First-principles data

1. silicon dangling bond with two Si neighbors and one O neighbor, near the interface between Si(001) and Al2O3, 0.6 Å into the Si from interface 1, the upper (001) face of Si against Al2O3, total charge 0, reaction: Si• + HF → Si-F + H: r2SCAN (remark: one path at one site in one model; a route with other bond changes is lower; the released atom ends up bonded, not free; not checked against measurements) apparent activation energy relative to the separated neutral dangling bond and gas-phase HF 0.91 eV
2. a Si dangling bond (backed by two Si and one Ge) near the interface of HfO2/SiO2 on Si0.75Ge0.25(001) strained to Si, 0.4 Å into the Si0.75Ge0.25 from interface 1, the upper (001) face of Si0.75Ge0.25 against SiO2, total charge 0, reaction: among the atoms of Si• + HF, a step that breaks Ge-Si, Hf-F and O-H and forms Si-F and Si-H: HISS (remark: one path at one site in one model; a more direct path may be much lower; not checked against measurements) apparent activation energy relative to the separated neutral dangling bond and gas-phase HF 1.34 eV
3. Ga DB (As_2O back-bonded) near Al2O3/In0.5Ga0.5As(001) with cation termination, 0.5 Å into the In0.5Ga0.5As from interface 2, the lower cation-terminated (001) face of In0.5Ga0.5As against Al2O3, total charge 0, reaction: among the atoms of Ga• + HF, a step that breaks In-As, In-F, Al-O and O-H and forms Ga-F, In-H and Al-F: HISS (remark: one path at one site in one model; a more direct path may be much lower; not checked against measurements) apparent activation energy relative to the separated neutral dangling bond and gas-phase HF 0.33 eV
4. silicon dangling bond with two Si neighbors and one O neighbor, near the interface between Si(001) and SiO2, 1.2 Å into the Si from interface 1, total charge 0, reaction: Si• + HF → Si-F + H: RPBE (remark: one path at one site in one model; the released atom ends up bonded, not free; more than one step, with one saddle converged; not checked against measurements) apparent activation energy relative to the separated neutral dangling bond and gas-phase HF 0.87 eV
5. a Ge dangling bond (backed by three Ge) near the interface of GeO2 on Ge(001), 1.5 Å into the Ge from interface 2, total charge 0, reaction: Ge• + HF → Ge-F + H: LC-ωPBE (remark: one path at one site in one model; the released atom ends up bonded, not free; more than one step, with one saddle converged; not checked against measurements) apparent activation energy relative to the separated neutral dangling bond and gas-phase HF 1.19 eV
6. Si3≡Si• dangling bond near the Si2N2O/Si(001) interface, 1.0 Å into the Si from interface 2, total charge 0, reaction: Si• + HF → Si-F + H: RPBE (remark: one path at one site in one model; a route with other bond changes is lower; the released atom ends up bonded, not free; not checked against measurements) apparent activation energy relative to the separated neutral dangling bond and gas-phase HF 1.80 eV
7. Si DB with three O nearest neighbours near the interface of SiO2/4H-SiC, polar faces, 4.6 Å into the amorphous SiO2 from interface 1, the Si face, (0001), of 4H-SiC against SiO2, total charge 0, reaction: Si• + HF → Si-F + H: LC-ωPBE (remark: one path at one site in one model; the released atom ends up bonded, not free; an end point may not be fully relaxed; more than one step, with one saddle converged; not checked against measurements) apparent activation energy relative to the separated neutral dangling bond and gas-phase HF 0.87 eV